Computed values

Formula & System & Theory & Remark & Ga 1s binding energy shift in the initial-state approximation, relative to the Ga mean in the pristine film [eV] & Defect-induced initial-state shift in the Ga 1s binding energy of the same atom [eV] \\
\hline
amorphous ternary oxide containing indium and gallium in a mole ratio of 1 to 2 & Ga atom (bonded to 5 O; to 4 O without the defect; 3.36 Å from the defect) at an O vacancy with one H 3.6 Å away (charge -1; as H on metal; the missing O was bonded to 1 In and 2 Ga; the metals nearest to the vacant site are In at 1.5 Å, Ga at 1.7 Å, In at 2.5 Å, Ga at 3.0 Å and Ga at 3.3 Å) & r2SCAN meta-GGA & not checked against measurements; a learned potential made the glass; metals trap two of the electrons, and in HSE06 such forms are almost never as stable as charge +1; without the cell's charged background, about 0.2 eV higher per unit of positive charge; with the core hole its sign may differ & -0.16 & -0.30 \\
amorphous ternary oxide containing indium and gallium in a mole ratio of 1 to 5 & Ga atom (bonded to 4 O; 3.96 Å from the defect) at an O vacancy holding two H (charge 0; as two H on metals; the missing O was bonded to 3 Ga; nearest metals Ga at 2.0 Å, Ga at 2.1 Å, Ga at 2.5 Å, Ga at 3.4 Å and In at 3.5 Å) & r2SCAN meta-GGA & not checked against measurements; a learned potential made the glass; with the core hole its sign may differ & -0.18 & -0.36 \\